scalar-relativistic r2SCAN run on free pair of neutral titanium and palladium atoms, lowest electronic state found, unrestricted calculation finished: net unpaired electron count at an internuclear distance of 1.3 Å = 2, net unpaired electron count at an internuclear distance of 1.4 Å = 2, net unpaired electron count at an internuclear distance of 1.5 Å = 2, net unpaired electron count at an internuclear distance of 1.6 Å = 2, net unpaired electron count at an internuclear distance of 1.8 Å = 2, net unpaired electron count at an internuclear distance of 2 Å = 2
DFT (r2SCAN) run on CaF2 [Fm-3m], O on F's site next to a vacancy of Ca, in its lowest form at each charge (remark: the supercell may bias an open shell's anisotropy; not checked against measurements) finished: minimum dE_f/dε over defect orientations for biaxial tensile strain in the (001) plane, q = -2, EF at the VBM = -149 meV/%, max. slope of formation energy vs. (001) biaxial tensile strain across orientational variants of the defect, q = -2, EF = VBM = -149 meV/%, strain derivative of the defect formation energy for uniaxial stress along [110] (tensile strain positive), charge state -2, EF at the VBM, minimum over defect orientations = -40 meV/%, strain coefficient of the formation energy (tension positive) for uniaxial loading along [110] with free lateral relaxation, most positive over orientations, charge -2, Fermi level at EV = -39 meV/%
DFT (r2SCAN) run on m-ZrO2 (P21/c), epitaxially strained to the (001) plane of the polar phase at -1% biaxial strain, in its own lowest-energy orientation (remark: not checked against measurements) finished: orientationally averaged static dielectric constant, clamped cell = 19.6, ε⊥ at constant strain (long axis ∥ film normal, twofold axis in the film plane) = 16.4, direction-averaged optical permittivity = 4.89, lowest principal low-frequency permittivity at constant strain, electronic plus ionic = 16.1, intermediate principal low-frequency dielectric constant at constant strain, ionic plus electronic = 21.0, highest principal component of the static clamped-strain permittivity = 21.7
ωB97X-D3(BJ) run on gaseous RhO2⁺, singlet, cation of: rhodium dioxide finished: central atom–ligand distance d(Rh–O) = 1.648 Å, angle subtended at Rh by two O atoms = 145 degrees
HSE06 ΔSCF on r2SCAN+rVV10 geometries run on pristine p(2×2)-reconstructed Si(100) with buckled dimers, C atom (bonded to H and 2 C, and to Si of the surface; one of 2 alike) of intact adsorbed benzotriazole, surface coverage 0.85 nm⁻² (remark: not checked against measurements) finished: core-level C 1s binding-energy shift (relative to C bonded to H and 2 C in gaseous benzotriazole, 1.38 and 1.41 Å from its heavy neighbours) = -0.59 eV
PBE0-D3(BJ)//ωB97X-D3(BJ) run on gas-phase dissociation PH2(NMe2) → PH(NMe2) + H (remark: not checked against measurements) finished: dissociation energy at 0 K = 2.98 eV
DFT (PBEsol) run on ruthenium aluminide (RuAl) [Pm-3m, no. 221], randomly placed interstitial C atoms, 11.8 for every 100 atomic sites of the perfect crystal finished: minimum interatomic distance r_min for C-C pairs = 3.03 Å, smallest separation between any carbon atom and its nearest aluminum neighbour = 1.88 Å, smallest separation between any carbon atom and its nearest ruthenium neighbour = 1.98 Å, minimum interatomic distance r_min for Al-Al pairs = 2.43 Å, smallest separation between any aluminum atom and its nearest ruthenium neighbour = 2.39 Å, minimum interatomic distance r_min for Ru-Ru pairs = 2.82 Å
harmonic transition-state theory on RPBE//rev-vdW-DF2 run on surface reaction SiH2Cl2_ads → SiHCl2_ads + H_ads on single-crystal Mo(110) (remark: it probably has a faster way to split; further bonds break past the saddle) finished: log10 of the rate constant of the forward reaction in s⁻¹ at 200 °C = 12.9, log10 of the rate constant of the forward reaction in s⁻¹ at 300 °C = 12.9, log10 of the rate constant of the forward reaction in s⁻¹ at 400 °C = 12.9, lg(k_rev/s⁻¹) at 300 °C, site-normalised, unit coverages = 10.4, reactive sticking coefficient at 300 °C (log10) = 0.0
ωB97M-V//ωB97X-D3(BJ) run on gas-phase dissociative electron attachment e⁻ + AcOMe → CH3C(O)OCH2⁻ + H, parent molecule: methyl acetate (remark: not checked against measurements) finished: reaction threshold energy from thermochemistry at 0 K = 3.63 eV
DD-PBE0 on HSE06 geometries run on α-quartz SiO2 [P3221], As on Si's site next to F on O's site, charge +1, spin 1/2, about C1 symmetry, nucleus: As with 3 O at 1.69 to 1.72 Å, part of the defect and with the most spin (remark: this charge is never the stable one; the isotropic part lacks core polarization) finished: isotropic hyperfine coupling to arsenic-75 = 3553 MHz, axial component T of the As-75 hyperfine tensor (A∥ = a_iso + 2T) = 153 MHz
DFT (r2SCAN) run on Al3Zr [#139], chlorine-for-aluminum substitution, the 4c Al site, D023 structure (remark: not checked against measurements) finished: ΔEf relative to the most stable Cl site (Al-rich limit set by E_f = 0 for a native defect) = 2.32 eV, ΔEf relative to the most stable Cl site (Zr-rich limit set by E_f = 0 for a native defect) = 0.19 eV, defect formation energy relative to the lowest-energy Cl site, with chemical potentials halfway between their extremes = 0.45 eV
PBEsol ΔSCF on r2SCAN+rVV10 geometries run on bare TiSi2 (001) substrate (C54 phase), F atom (bonded to Mo, and to Si of the surface) of intact adsorbed MoF6, surface coverage 0.64 nm⁻² (remark: not checked against measurements; the thin slab distorts; the surface is metastable, as it has a lower form; partly dissociated, with a bond stretched by over 18%; at best metastable, as a reacted form is lower; a bond of the surface opens) finished: ΔEB(F 1s) relative to Mo-bonded F in MoF6 gas with the surface's pre-adsorption work function added = -4.09 eV
rev-vdW-DF2 run on TaF5 adsorbed on Ru(0001) precovered with 1 ML H in fcc hollows, intact molecule, surface coverage 0.99 nm^-2 (remark: not checked against measurements; counts from the monomer, though the vapour can be largely dimers) finished: adsorbate binding energy Eb (more negative = stronger binding) = -0.26 eV
binary-encounter-Bethe (BEB) theory on Hartree-Fock orbitals with an ωB97M-V threshold run on gaseous TiCl2I, name: dichloroiodotitanium (remark: not checked against measurements; its ionization threshold is unsure; Hartree-Fock's electronic state may differ from DFT's) finished: total ionisation cross section σ_ion for 10 eV electrons = 0.207 Å², total ionisation cross section σ_ion for 12 eV electrons = 0.903 Å², total ionisation cross section σ_ion for 15 eV electrons = 2.92 Å², total ionisation cross section σ_ion for 20 eV electrons = 6.64 Å², total ionisation cross section σ_ion for 30 eV electrons = 10.9 Å², total ionisation cross section σ_ion for 50 eV electrons = 13.9 Å²
r2SCAN+rVV10 with HSE06 band edges run on 2H-tungsten disulfide [P6_3/mmc, no. 194], Sn_S, best-case growth conditions for incorporation, μ_Sn = 0 eV and μ_S = -1.37 eV with the elemental standard states as zero (remark: not converged with the cell's size; the defect may not keep this charge in a larger cell; not checked against measurements) finished: defect formation energy at the valence band maximum (q = +2) = 2.53 eV
DFT (r2SCAN) run on reduced-density amorphous InGaZnO4 (ρ = 5.24 g cm⁻³), O atom (bonded to 2 Ga and 1 Zn; to 1 In, 1 Ga and 1 Zn without the defect; 3.00 Å from the defect) at interstitial H (charge -1; as a hydroxyl; nearest metals Zn at 2.6 Å, In at 2.7 Å, In at 2.7 Å, Ga at 3.0 Å and Ga at 3.3 Å) (remark: not checked against measurements; a learned potential made the glass; metals trap two of the electrons, and in HSE06 such forms are almost never as stable as charge +1; includes a lasting rearrangement of the glass; without the cell's charged background, about 0.2 eV higher per unit of positive charge; with the core hole its sign may differ) finished: initial-state chemical shift of the O 1s binding energy from its mean in the defect-free film = -0.38 eV, initial-state contribution to the O 1s binding energy shift, referenced to the same atom with no defect present = -0.27 eV
PBE0-D3(BJ)//ωB97X-D3(BJ) run on the gas-phase dissociative electron attachment e⁻ + AsH2(NCO) → AsH(NCO) + H⁻ (remark: not checked against measurements) finished: reaction threshold energy from thermochemistry at 0 K = 2.24 eV
r2SCAN ΔSCF run on amorphous Al2O3 capacitor with Mo(110) electrodes and 6.2 excess O atoms per nm², mean line of the regular O atoms 3 to 5.5 Å from the metal in the amorphous Al2O3 in a stack (remark: one small model of the interface; the stack has a lower, rebuilt form; the oxide's binding energies are probably too high) finished: EB(O 1s) relative to EF, calibrated to one measured peak = 531.95 eV
DFT-LDA run on anatase TiO2 with 1 Zn for Ti and 2 Ta for Ti in 8 formula units, lowest arrangement found, stress-free (remark: the same calculation in r2SCAN+rVV10 missed its lab check; these methods wrongly put other TiO2 phases below rutile) finished: ΔE_tot w.r.t. the rutile-type phase = -0.1 meV per formula unit
rev-vdW-DF2//r2SCAN+rVV10 run on TiN(111), with a full layer of O in the places of the next N, after adsorbing 6.5 F per nm², removal of one surface atom as TiF4(g), 0.93 nm² supercell (remark: not checked against measurements; a rebuilt layer, which a real surface needn't reach; an upper bound) finished: ΔE_removal at the most favorable site found, with any ligands drawn from the surface = 1.10 eV
rev-vdW-DF2//r2SCAN+rVV10 run on initially bare bixbyite Y2O3(111), after replacing 1.5 O per nm² by 2 Cl each, removal of one surface atom as YCl3(g), 1.94 nm² cell (remark: not checked against measurements; an upper bound) finished: ΔE_removal at the most favorable site found, with any ligands drawn from the surface = 7.97 eV
PBEsol on HSE06 geometries run on disilicon dinitride oxide (Si2N2O) [Cmc2_1, no. 36], Cu_Si, 0 charge state, S = 3/2, symmetry close to C1 finished: spin population summed over all Cu atoms = 0.89 electrons, spin population summed over all N atoms = 1.68 electrons, spin population summed over all O atoms = 0.34 electrons, spin population summed over all Si atoms = 0.09 electrons
optB88-vdW//r2SCAN+rVV10 run on bare W(110) slab, reaction Mo(cht)(CO)3 → Mo(cht)(CO)2* + CO* (Mo(cht)(CO)3 = tricarbonyl(cycloheptatriene)molybdenum) at a full inhibitor layer of acetylacetone (enol) (bound by Hacac → C5H7O2* + ½ H2; 2.7 per nm²), surface cell area 1.48 nm² (remark: not checked against measurements; from a constrained structure, not a true saddle; other bonds change too; the top may be a constrained point on the way into the layer) finished: ETS relative to the separated reactants = 1.54 eV, ETS(inhibited) − ETS(uninhibited), each at its best site = 6.36 eV
HISS run on α-Al2O3 [R-3c], P on Al's site, net spin 0 μB at charge +2 and 1 μB at charge +1 (remark: one charge is never the lowest (negative U)) finished: mass-weighted lattice relaxation ΔQ between the +2 and +1 charge states = 3.44 amu^½ Å, largest shift in atomic position between the relaxed +2 and +1 charge states = 0.37 Å